Crystal & Symmetry & Case & Theory & Result \\
\hline
Al2CO & I-42d & - & DD-r2SCANH & calculated Eg 3.38 eV \\
lithium barium calcium arsenide Li2BaCaAs2 & P-3m1, No. 164 & using the Li2BaCaP2 cell parameters & HSE06 & lowest q = 0 optical phonon frequency ν_opt (minus sign if imaginary) 84.19 cm⁻¹ \\
Hf-Pt compound HfPt5 & Cmmm, No. 65 & - & rev-vdW-DF2 & atomic volume 16.0 Å³ per atom \\
Cd7ZnSe8 & P3m1 & - & PET-MAD-S 1.6 (machine-learned potential) & E_f -0.76 eV per atom \\